gaseous PMe2Ph; PBE0-D3(BJ); shortest center-to-ligand P-C distance 1.829 angstrom; longest phosphorus-carbon distance from centre to ligand 1.843 angstrom; IAO atomic charge at the P center 0.57 e; q_Bader(P), central atom 1.58 e
gaseous PMe2(iPr); PBE0-D3(BJ); shortest center-to-ligand P-C distance 1.841 angstrom; longest phosphorus-carbon distance from centre to ligand 1.859 angstrom; IAO atomic charge at the P center 0.54 e; q_Bader(P), central atom 1.51 e
gaseous PMe2(CF3); PBE0-D3(BJ); shortest center-to-ligand P-C distance 1.835 angstrom; longest phosphorus-carbon distance from centre to ligand 1.881 angstrom; IAO atomic charge at the P center 0.54 e; q_Bader(P), central atom 1.56 e
gaseous PMe2Et; PBE0-D3(BJ); shortest center-to-ligand P-C distance 1.840 angstrom; longest phosphorus-carbon distance from centre to ligand 1.847 angstrom; IAO atomic charge at the P center 0.56 e; q_Bader(P), central atom 1.53 e
gaseous PMe2(OMe); PBE0-D3(BJ); shortest center-to-ligand P-C distance 1.825 angstrom; longest phosphorus-carbon distance from centre to ligand 1.835 angstrom; P-L bond length (L bound through O) 1.656 angstrom; IAO atomic charge at the P center 0.81 e; q_Bader(P), central atom 1.82 e